Simulation summary

At the DFT-PBEsol level, intermetallic TiNbCuAl₅ (P4/mmm) shows a density of electronic states g(E) within roughly 0.2 eV on either side of the Fermi level of 0.736 states/eV per atom, a Voigt–Reuss–Hill shear modulus of 74.37 GPa, an E_Hill of 186.0 GPa, an elastic constant C11 of 194.5 GPa, an elastic constant C12 of 122.5 GPa and an elastic constant C13 of 68.26 GPa.
At the DFT (r2SCAN) level, ZnS (zinc sulfide) (P3m1) (under biaxial strain of -1% in the (101̄0) plane) shows a ΔE vs. the undeformed cell of 1.729 meV/atom and an avg. in-plane stress (+ = tension) of -1.433 GPa.
According to DFT (r2SCAN), intermetallic MgRh₅ (P6̄2m) (+2% (0001) biaxial strain, out-of-plane dimension fixed) has a lowest zone-center optical phonon frequency (negative if imaginary) of 107.4 1/cm.
According to DFT (r2SCAN), RbBaSrTlI6 (R3) has an electron effective mass of 1.02 m_e.
According to DFT (r2SCAN), Fe6Co3Si2Ge (C2/m) has a ΔHf of -0.1 eV atom⁻¹.
According to DFT-PBEsol, CaRh2O6 (P-31m) has a bulk elastic modulus of 101 GPa.
According to DFT-PBEsol, intermetallic Mg₂In (I4/mmm) has a lowest zone-center optical phonon frequency (negative if imaginary) of 103.3 1/cm, an ab-plane electron-phonon resistivity at 300 K of 4.854 μΩ cm, a phonon-limited electrical resistivity ρc at 300 K of 5.798 μΩ cm, a λep of 0.397 and an electronic MFP λe (T = 300 K) of 17.04 nm.
According to DFT (r2SCAN), CrSe₂ (chromium selenide) (Pa3̄) (lattice fixed to that of CrS₂) has a net magnetic moment μ of 0.7 μB/atom.
At the hybrid DFT (HSE06) level, intermetallic ScRhPt₂ (P4/mmm) (lattice fixed to that of ScRhAu₂) shows a calculated energy band gap of 0.0 eV.
At the r2SCAN+D3(BJ) level, As₂SSe₂ (R3̄m) (under biaxial strain of -1.5% in the (0001) plane) shows a cell parameter a of 3.654 angstrom, a c of 28.06 angstrom, a theoretical density of 5.218 g/cm3, a nearest-neighbor distance averaged over all atoms of 2.602 angstrom, a min. Se–1NN distance of 2.583 angstrom and a distance from Se to its farthest first-shell neighbor of 2.583 angstrom.
According to DFT-PBEsol, MgRuRhSi (magnesium ruthenium rhodium silicide) (F4̄3m) has a density of electronic states g(E) within roughly 0.2 eV on either side of the Fermi level of 0.305 states/eV per atom, a mean Fermi speed of 7.528 10⁵ m/s, a Voigt–Reuss–Hill shear modulus of 103.9 GPa, an E_Hill of 267.1 GPa, an elastic constant C11 of 372.6 GPa and an elastic constant C12 of 125.2 GPa.
At the DFT-PBEsol level, WTiSi₂ (tungsten titanium silicide) (Imm2) (remark: without LO-TO splitting) shows a maximum zone-center phonon frequency (no LO-TO splitting) of 443 1/cm.